First-principles data

crystal & symmetry & theory & remark & ΔE_mix vs. Cm In₂Ga₃AlAs₆ and Cm In₂Ga₃AlSb₆ [meV/atom] \\
\hline
In2Ga3AlSb5As & Cm & r2SCAN+rVV10 & doubtful: it includes the strain energy of another functional's geometry & 20.11 \\